With r2SCAN, we obtain for Ag2O7P2 (space group C2/m) a m*_DOS (electrons) of 14 mₑ, an electron effective density of states (Nc) at 300 K of 1.3e+21 cm⁻³, a separation between the lowest conduction band and the next one of the same spin of 0.00 eV, a mh* of 1.7 mₑ, a hole DOS effective mass of 3.2 mₑ and a VB effective density of states at 300 K of 1.5e+20 cm⁻³.
Calculations on HgMgNaSb (space group F-43m) with r²SCAN + SOC yield a valence-band spin splitting of 86 meV and a conduction-electron spin splitting of 340 meV.
With r²SCAN shifted to the HSE06 gap, we obtain for La3O4Se3Yb (space group Amm2) a real part of the refractive index for E ∥ a at 589 nm of 2.15, a refractive index nb at 589 nm of 2.00 and an index of refraction along c at a wavelength of 589 nm of 1.80.
Calculations on CaHg2Rb2Se4 (space group C2/m) with r²SCAN+rVV10 yield a Ca quadrupolar coupling constant CQ (absolute value) of 3.20 MHz and a highest pure quadrupole resonance frequency of calcium of 0.683 MHz.
With r2SCAN, we obtain for C3Ge3Nb4Zr2 (space group C2/c) a 4d orbital population per Zr atom (occupied states) of 3.0, a normalized first moment of the occupied Zr 4d projected density of states about EF of -3.15 eV, a 4d orbital population per Nb atom (occupied states) of 4.1, a normalized first moment of the occupied Nb 4d projected density of states about EF of -3.28 eV, a 4s orbital population per Ge atom (occupied states) of 1.4 and a normalized first moment of the occupied Ge 4s projected density of states about EF of -8.92 eV.
With r2SCAN, we obtain for pyrite-type O2Sn (space group Pa-3) a 5s orbital population per Sn atom (occupied states) of 0.7, a band center ε_5s − E_VBM of occupied Sn states of -6.58 eV, a 5p orbital population per Sn atom (occupied states) of 0.9, a band center ε_5p − E_VBM of occupied Sn states of -3.85 eV, a 2p orbital population per O atom (occupied states) of 5.0 and a band center ε_2p − E_VBM of occupied O states of -2.34 eV.
Calculations on Rh4Sb3Sr2 (space group Cmce) with r2SCAN yield a mean net atomic charge of Sr from Bader analysis of 1.33 e, a mean net atomic charge of Rh from Bader analysis of -0.69 e and a mean net atomic charge of Sb from Bader analysis of 0.04 e.
With r²SCAN+U+rVV10, we obtain for BaCl8Fe2 (space group C2/c) a net magnetization of 0.00 μB per atom.
Calculations on Co2F3O (space group Cmcm) with r²SCAN+U shifted to the HSE06 gap yield a real part of the refractive index for E ∥ a at 589 nm of 1.68, a refractive index nb at 589 nm of 2.77 and an index of refraction along c at a wavelength of 589 nm of 1.94.
With r²SCAN+rVV10, we obtain for BrClGeLa2 (space group P3m1) a splitting of the top two valence bands of 0.00 eV.
With r2SCAN, we obtain for Au3GaMg2 (space group P-3m1) a C11 of 142 GPa, a C12 of 81.9 GPa, a C13 of 72.5 GPa, a C33 of 137 GPa, a C44 of 12.7 GPa and a C14 of 14.1 GPa.
With r2SCAN, we obtain for MnPt5 (space group Cmmm) a Mn 3d PDOS at EF (states/eV/Mn atom) of 0.16 and a Pt 5d PDOS at EF (states/eV/Pt atom) of 0.82.
Calculations on Cl6Rb2Ta (space group I4/mmm) with r²SCAN+rVV10 yield a basal-plane hole effective mass of 32 mₑ.
With r²SCAN+U, we obtain for BaFe4O7 (space group P6_3/m) a largest sphere-integrated spin magnetic moment of 3.95 Bohr magnetons, an average spin splitting within 1 eV below the valence band maximum of 0.008 eV, an avg. spin splitting (CBM to CBM + 1 eV) of 0.004 eV and an energy difference E_non-AM − EAM between the most stable non-altermagnetic and altermagnetic orders of 47 meV per magnetic atom.
Calculations on PrSiBO5 (space group P31) with r2SCAN yield a m*_DOS (electrons) of 3.0 mₑ, an electron effective density of states (Nc) at 300 K of 1.3e+20 cm⁻³, a gap to the next-higher conduction band of 0.00 eV, a mh* of 2.6 mₑ, a hole DOS effective mass of 9.1 mₑ and a VB effective density of states at 300 K of 6.9e+20 cm⁻³.
Calculations on GaMgPd14 (space group P4/mmm) with r2SCAN yield an absorptive part of the interband relative permittivity at 3 eV of 10 and an absorptive part of the interband relative permittivity at 5 eV of 5.4.